Within r²SCAN+SOC, the (110) surface plane of TaCo (space group Cmcm) (12.7 Å thick film) is found to have an E_vac − E_F of 4.2 eV.
The (110) surface plane of Ti2VSn (space group P4/mmm) (11.7 Å thick film) was studied in DFT-PBEsol, where its E_vac − E_F equals 4.5 eV.
A 2D slab of ZrTaSnSe6 (space group Cm) (number of layers: 1) was studied in r²SCAN+D3(BJ) (remark: doubtful), where its E_vac − E_F equals 5.4 eV.
Within DFT (r2SCAN), a (001) thin film of HfCrP (roughly 8 Å in thickness, outermost Hf sites occupied by Nb) (remark: doubtful) is found to have an E_vac − E_F of 4.1 eV.
Within DFT-PBEsol, the (11-20) surface plane of InAuSb2 (space group P3m1) (8.6 Å thick film) (remark: doubtful) is found to have an E_vac − E_F of 4.3 eV.
The (10-10) surface plane of Ti6ZnTe2 (space group P-62m) (12.2 Å thick film) was studied in r²SCAN+rVV10+SOC, where its E_vac − E_F equals 3.7 eV.
Within DFT-PBEsol, the (100) surface plane of Ba3SiCl2 (space group Immm) (9.4 Å thick film) is found to have an E_vac − E_F of 2.2 eV.
Within DFT (r2SCAN), the (100) surface plane of MgLaZnIn2 (space group I-4m2) (9.0 Å thick film) is found to have an E_vac − E_F of 3.2 eV.
In experiments on ScB2 (P6/mmm), the work function is 2.9 eV (Richardson constant 4.6, thermionic emission). Within hybrid DFT (HSE06), the (10-11) surface of AlB2-type ScB2 (space group P6/mmm) (4.3 Å film) is found to have an E_vac − E_F of 3.5 eV.
The (110) surface plane of CaLaIrCu (space group Amm2) (8.6 Å thick film) was studied in DFT-PBEsol, where its E_vac − E_F equals 3.2 eV.
Within hybrid DFT (HSE06), the (100) surface plane of CaFeSn3 (space group I4mm) (9.4 Å thick film) (remark: doubtful: the cells may differ in a second way, such as a distortion that only some of them made, so their differences needn't come from the stated change) is found to have an E_vac − E_F of 3.9 eV.
The (100) surface plane of Ti2TaNbN4 (space group I4/mmm) (4.3 Å thick film) was studied in hybrid DFT (HSE06) (remark: doubtful), where its E_vac − E_F equals 2.5 eV.
The (11-20) surface of V3Ru4Zn (space group R-3m) (4.2 Å film) was studied in HISS, where its E_vac − E_F equals 4.7 eV.
The (100) surface plane of Au4Ag3In2 (space group C2/m) (8.8 Å thick film) was studied in hybrid DFT (HSE06), where its E_vac − E_F equals 4.2 eV.
Within HISS, O substituting for F in a sheet of TiF (1 in 18) (remark: doubtful) is found to have an E_vac − E_F of 4.4 eV.
Within DFT-PBEsol, the (10-10) surface plane of HfRh3Ge2 (space group P63/mmc) (3.7 Å thick film) is found to have an E_vac − E_F of 4.6 eV.